First-principles data

Ti5S4Se6 (space group C2/m) (C2/m order with 23% unlike pairs) was studied in vdW-DF-C09 (remark: doubtful: it includes the strain energy of another functional's geometry), where its relative energy taking the C2/m atomic ordering with 53% unlike-species pairs as zero equals 1.803 meV atom⁻¹.